Computed values

- ZrPt2Al4 [Pnma, #62]: r2SCAN real part of the dielectric function at 633 nm 4.2, imaginary dielectric function ε2(633 nm) 20
- Mg8AgAu2 [C2/m]: r2SCAN real part of the dielectric function at 633 nm -25, imaginary dielectric function ε2(633 nm) 14
- AuCu3-type YIn3 [Pm-3m]: r2SCAN real part of the dielectric function at 633 nm -17, imaginary dielectric function ε2(633 nm) 32
- Sc6GeSb2Se3 [C2/m, #12]: r2SCAN real part of the dielectric function at 633 nm 6.5, imaginary dielectric function ε2(633 nm) 11
- Y2Pt3Al4Si [P-4m2, #115]: r2SCAN real part of the dielectric function at 633 nm -3.7, imaginary dielectric function ε2(633 nm) 17
- NbW6Mo5 [Immm, #71]: r2SCAN real part of the dielectric function at 633 nm 0.13, imaginary dielectric function ε2(633 nm) 26
- CaGa2Al2 [I4/mmm, #139]: r2SCAN real part of the dielectric function at 633 nm 17, imaginary dielectric function ε2(633 nm) 26
- HfTiAs2Te2 [Imm2]: r2SCAN real part of the dielectric function at 633 nm 7.0, imaginary dielectric function ε2(633 nm) 18